{"formula": "3R-WS2", "sg": "R3m, No. 160", "xc": "DFT (r2SCAN)", "remark": "doubtful: it includes the strain energy of another functional's geometry", "energy of formation [eV per atom]": -0.94, "expt.": "WS2 (P63/mmc): formation enthalpy = -259.41 kJ/mol (298 K)"}